## orthorhombic Ca4BiNTe in Cmcm, absolute temperature 600 K
r2SCAN+rVV10 results
lattice thermal conductivity (a): 2.0 W/(m K)
lattice thermal conductivity (b): 1.2 W/(m K)
lattice thermal conductivity (c): 2.0 W/(m K)

## monoclinic NiCrO4·H2O in C2/c, absolute temperature 300 K
r2SCAN+U results
lattice thermal conductivity: 3.6 W/(m K)
isotopically pure lattice thermal conductivity: 3.6 W/(m K)
lattice thermal conductivity in 100 nm grains: 3.0 W/(m K)
lattice thermal diffusivity: 1.5 mm²/s
isochoric heat capacity: 2.42 MJ/(m³ K)
heat capacity weighted anharmonic linewidth percent of frequency: 2.8

## tetragonal RuGa3 in P42/mnm, absolute temperature 600 K
r²SCAN results
lattice thermal conductivity (a): 3.0 W/(m K)
lattice thermal conductivity (b): 3.0 W/(m K)
lattice thermal conductivity (c): 2.7 W/(m K)

## cubic Lu2Mn2O7 in Fd-3m, absolute temperature 300 K
r2SCAN+U results
lattice thermal conductivity: 4.4 W/(m K)
isotopically pure lattice thermal conductivity: 4.4 W/(m K)
lattice thermal conductivity in 100 nm grains: 2.8 W/(m K)
lattice thermal diffusivity: 1.5 mm²/s
isochoric heat capacity: 2.88 MJ/(m³ K)
heat capacity weighted anharmonic linewidth percent of frequency: 2.9

## triclinic CaZrGeO5 in P-1, absolute temperature 300 K
r²SCAN results
lattice thermal conductivity: 2.8 W/(m K)
isotopically pure lattice thermal conductivity: 2.8 W/(m K)
lattice thermal conductivity in 100 nm grains: 2.4 W/(m K)
lattice thermal diffusivity: 1.2 mm²/s
isochoric heat capacity: 2.37 MJ/(m³ K)
heat capacity weighted anharmonic linewidth percent of frequency: 3.5

## trigonal Ba3MnSn2O9 in P-3m1, absolute temperature 600 K
r2SCAN+U results
lattice thermal conductivity: 3.5 W/(m K)
isotopically pure lattice thermal conductivity: 3.5 W/(m K)
lattice thermal conductivity in 100 nm grains: 2.7 W/(m K)
lattice thermal diffusivity: 1.2 mm²/s
isochoric heat capacity: 2.94 MJ/(m³ K)
heat capacity weighted anharmonic linewidth percent of frequency: 5.1

## La2ScVS6 in P21/c, at 600 K
r²SCAN results
lattice thermal conductivity (a): 1.1 W/(m K)
lattice thermal conductivity (b): 1.5 W/(m K)
lattice thermal conductivity (c): 1.6 W/(m K)

## Ba3Mg2Sb4 in C2/m, at 300 K
r2SCAN+rVV10 results
remark: metallic, and in good metals electrons carry most of the heat; the lattice part leaves out scattering by electrons, so may be too high
lattice thermal conductivity: 2.1 W/(m K)
isotopically pure lattice thermal conductivity: 2.1 W/(m K)
lattice thermal conductivity in 100 nm grains: 1.6 W/(m K)
lattice thermal diffusivity: 1.8 mm²/s
isochoric heat capacity: 1.14 MJ/(m³ K)
heat capacity weighted anharmonic linewidth percent of frequency: 1.3

## monoclinic Y2MnPdO6 in P21/c, absolute temperature 300 K
r2SCAN+U results
lattice thermal conductivity (a): 4.6 W/(m K)
lattice thermal conductivity (b): 5.2 W/(m K)
lattice thermal conductivity (c): 4.0 W/(m K)

## Dy2S3 in Pnma, at 600 K
r²SCAN results
lattice thermal conductivity: 1.3 W/(m K)
isotopically pure lattice thermal conductivity: 1.3 W/(m K)
lattice thermal conductivity in 100 nm grains: 1.2 W/(m K)
lattice thermal diffusivity: 0.71 mm²/s
isochoric heat capacity: 1.89 MJ/(m³ K)
heat capacity weighted anharmonic linewidth percent of frequency: 4.8

## orthorhombic SrCaZnSbAs in Cmc21, absolute temperature 300 K
r2SCAN+rVV10 results
lattice thermal conductivity (a): 2.4 W/(m K)
lattice thermal conductivity (b): 1.4 W/(m K)
lattice thermal conductivity (c): 1.9 W/(m K)

## trigonal Au7P10I in P-31m, absolute temperature 600 K
r²SCAN results
lattice thermal conductivity: 1.5 W/(m K)
isotopically pure lattice thermal conductivity: 1.5 W/(m K)
lattice thermal conductivity in 100 nm grains: 1.2 W/(m K)
lattice thermal diffusivity: 0.78 mm²/s
isochoric heat capacity: 1.92 MJ/(m³ K)
heat capacity weighted anharmonic linewidth percent of frequency: 4.1

## tetragonal In2SiTe in I-42d, absolute temperature 600 K
r2SCAN+rVV10 results
lattice thermal conductivity (a): 2.7 W/(m K)
lattice thermal conductivity (b): 2.7 W/(m K)
lattice thermal conductivity (c): 2.3 W/(m K)

## Dy3GaO6 in Cmc21, at 300 K
r²SCAN results
lattice thermal conductivity: 5.9 W/(m K)
isotopically pure lattice thermal conductivity: 5.9 W/(m K)
lattice thermal conductivity in 100 nm grains: 3.5 W/(m K)
lattice thermal diffusivity: 2.4 mm²/s
isochoric heat capacity: 2.49 MJ/(m³ K)
heat capacity weighted anharmonic linewidth percent of frequency: 1.8

## monoclinic Sr2PbZrO6 in P21/c, absolute temperature 300 K
r²SCAN results
lattice thermal conductivity (a): 3.9 W/(m K)
lattice thermal conductivity (b): 3.7 W/(m K)
lattice thermal conductivity (c): 4.0 W/(m K)

## NaTiF4 in Pbcn, at 300 K
r2SCAN+U results
lattice thermal conductivity: 2.3 W/(m K)
isotopically pure lattice thermal conductivity: 2.4 W/(m K)
lattice thermal conductivity in 100 nm grains: 2.1 W/(m K)
lattice thermal diffusivity: 0.88 mm²/s
isochoric heat capacity: 2.66 MJ/(m³ K)
heat capacity weighted anharmonic linewidth percent of frequency: 4.7

## rhombohedral BiZnO3 in R3, absolute temperature 300 K
r²SCAN results
lattice thermal conductivity (a): 2.0 W/(m K)
lattice thermal conductivity (b): 2.0 W/(m K)
lattice thermal conductivity (c): 1.9 W/(m K)

## monoclinic Ba2WO3F4 in Cc, absolute temperature 300 K
r²SCAN results
lattice thermal conductivity (a): 1.3 W/(m K)
lattice thermal conductivity (b): 1.0 W/(m K)
lattice thermal conductivity (c): 1.9 W/(m K)

## columbite-type NiV2O6 in Pbcn, at 600 K
r2SCAN+U results
lattice thermal conductivity: 3.4 W/(m K)
isotopically pure lattice thermal conductivity: 3.4 W/(m K)
lattice thermal conductivity in 100 nm grains: 3.0 W/(m K)
lattice thermal diffusivity: 0.88 mm²/s
isochoric heat capacity: 3.83 MJ/(m³ K)
heat capacity weighted anharmonic linewidth percent of frequency: 4.6

## SrMnO3 in C2221, at 300 K
r2SCAN+U results
lattice thermal conductivity: 3.3 W/(m K)
isotopically pure lattice thermal conductivity: 3.3 W/(m K)
lattice thermal conductivity in 100 nm grains: 2.9 W/(m K)
lattice thermal diffusivity: 1.2 mm²/s
isochoric heat capacity: 2.75 MJ/(m³ K)
heat capacity weighted anharmonic linewidth percent of frequency: 2.6

## monoclinic NiMnSc2O6 in P21/c, absolute temperature 600 K
r2SCAN+U results
lattice thermal conductivity (a): 2.9 W/(m K)
lattice thermal conductivity (b): 3.2 W/(m K)
lattice thermal conductivity (c): 2.8 W/(m K)

## monoclinic La2ZnMnO6, absolute temperature 600 K
r2SCAN+U results
lattice thermal conductivity: 2.0 W/(m K)
isotopically pure lattice thermal conductivity: 2.0 W/(m K)
lattice thermal conductivity in 100 nm grains: 1.8 W/(m K)
lattice thermal diffusivity: 0.61 mm²/s
isochoric heat capacity: 3.29 MJ/(m³ K)
heat capacity weighted anharmonic linewidth percent of frequency: 6.1

## triclinic La4Bi2O9 in P1, absolute temperature 300 K
r²SCAN results
lattice thermal conductivity (a): 1.3 W/(m K)
lattice thermal conductivity (b): 1.5 W/(m K)
lattice thermal conductivity (c): 1.2 W/(m K)

## orthorhombic Nb4SiTe4 in Pbam, absolute temperature 600 K
r2SCAN+rVV10 results
remark: metallic, and in good metals electrons carry most of the heat; the lattice part leaves out scattering by electrons, so may be too high
lattice thermal conductivity: 3.7 W/(m K)
isotopically pure lattice thermal conductivity: 3.8 W/(m K)
lattice thermal conductivity in 100 nm grains: 2.5 W/(m K)
lattice thermal diffusivity: 2.4 mm²/s
isochoric heat capacity: 1.54 MJ/(m³ K)
heat capacity weighted anharmonic linewidth percent of frequency: 2.1